Calculated properties

1. Si(111), with one H on each top Si atom, then modified (added HCl: 1.7 per nm²), recoil ejection of H from the surface, kick along the outward normal to the H atom, which has 1 H-Si bond to the surface and is outermost, 1.15 nm² cell at 0 K, one trajectory after a recoil of 4.131 eV: r2SCAN molecular dynamics kinetic energy of the H along the normal (at 1.98 fs) 3.30 eV, kinetic energy of the H along the normal (at 4.34 fs) 1.89 eV, kinetic energy of the H along the normal (at 7.51 fs) 0.86 eV, kinetic energy of the H along the normal (at 11.71 fs) 0.44 eV, kinetic energy of the H along the normal (at 18.8 fs) 0.22 eV
2. 4H-SiC(0001), with one OH on each top Si atom, recoil ejection of H from the surface, single trajectory, topmost H bonded to 1 surface O atom and given 6.218 eV of kinetic energy along the outward normal, 0.98 nm² supercell, T = 0 K: r2SCAN molecular dynamics kinetic energy of the H along the normal (at 1.63 fs) 4.57 eV, kinetic energy of the H along the normal (at 3.71 fs) 1.79 eV, kinetic energy of the H along the normal (at 8.23 fs) 0.24 eV, kinetic energy of the H along the normal (at 16.05 fs) 0.22 eV, kinetic energy of the H along the normal (at 23.72 fs) 0.21 eV, kinetic energy of the H along the normal (at 32.22 fs) 0.19 eV